Calculated properties

Task: estimate the DFT (r2SCAN) result for Ru3PtAl4 (Pmmm).
Answer: formation energy -0.89 eV atom⁻¹

Q: What does hybrid DFT (HSE06) give for ZrGe2O6 (P-31m)?
A: The calculated band gap is 5.33 eV.

Task: estimate the PET-OMat-S (machine-learned potential) result for VRuCoGa (P4mm).
Answer: minimum optical phonon frequency ω_min at the Γ point (imaginary modes negative) 151.5 cm⁻¹

Task: estimate the DFT (r2SCAN) result for Mg3VRh4 (R-3m).
Answer: cell volume per atom 14.3 Å³/atom

Q: What does r²SCAN+rVV10 give for monoclinic aluminium niobate (-0.8% uniaxial strain along [010])?
A: The calculated minimum direct band gap is 4.216 eV.

Q: What does DFT (LDA) give for MnIr3Al2 (P-3m1)?
A: The cell volume per atom is 13.1 Å³/atom.

Task: estimate the DFT-PBEsol result for Bi2AsSeCl (I-4m2) (at 1 GPa).
Answer: cell volume per atom 26.5 Å³/atom

Q: What does DFT (r2SCAN) give for Pb2Cd2SnS5 (I4mm) (+1% biaxial strain in the (110) plane)?
A: The strain energy is 1.386 meV per atom and the half-trace of the in-plane stress tensor (compression negative) is 1.012 GPa.